Task: estimate the r²SCAN+SOC result for Sn-site Bi (site 2 of 3) in La2Pd3TiSn4 in C222 (1 out of 12) (remark: doubtful: it includes the strain energy of another functional's geometry).
Answer: energy of substitution 0.74 eV

Task: estimate the r²SCAN+rVV10 result for Ru-site Au (next to 7 Al, 6 Ru and 1 Ta) in TaRu6Al5 in C2/m (1 out of 18) (remark: doubtful: it includes the strain energy of another functional's geometry).
Answer: energy of substitution -0.04 eV

Task: estimate the r2SCAN result for Li substituting for Si (site 3 of 5) in 15R-SiC in R3m (1 in 35).
Answer: energy of substitution 5.50 eV

Task: estimate the HSE06 result for Cd substituting for Sn (next to 4 In, 6 Mg and 2 Sn) in Mg3In2Sn3 in P-1 (1 in 12) (remark: doubtful: the cells may differ in a second way, such as a distortion that only some of them made, so their differences needn't come from the stated change).
Answer: energy of substitution -0.08 eV